{"compound": "single Ru adatom on Ti-substituted Cu(100) (Ti in 1/4 of the top layer)", "method": "r2SCAN+rVV10", "remark": "this method missed its lab check on metal adatoms; the adatom is metastable, as it's lower once it enters or rearranges the surface; the added element's arrangement is assumed", "adsorption energy relative to the free atom (negative = bound) [eV]": -5.669}